{"formula": "cubic diamond (C)", "case": "substitutional Na dopant, total magnetic moment 2 μB for q = +1 and 3 μB for q = 0, metastable configuration at q = +1", "xc": "DD-r²SCAN", "remark": "may be a broken-symmetry spin state; such values missed their lab check", "PL band width W(0 K) for electron capture by the +1 state [eV]": 0.16, "emission FWHM at 0 K for hole capture in charge state 0 [eV]": 0.17}